Al<sub>5</sub>AsGaP<sub>5</sub> (#8) was studied in GFN1-xTB (tight binding), where its G<sub>VRH</sub> equals 36.67 GPa and its Young's modulus E in the Hill approximation equals 93.37 GPa. AlGa<sub>2</sub>LuO<sub>6</sub> (#8) was studied in MACE-MPA-0 (machine-learned potential) (remark: doubtful), where its G<sub>VRH</sub> equals 72.53 GPa, its Young's modulus E in the Hill approximation equals 184.9 GPa, its highest Γ-point phonon frequency of the simulation cell equals 736.2 1/cm, its ν<sub>H</sub> equals 0.275, its polycrystalline P-wave velocity equals 6.145 km/s and its polycrystalline shear wave velocity equals 3.424 km/s.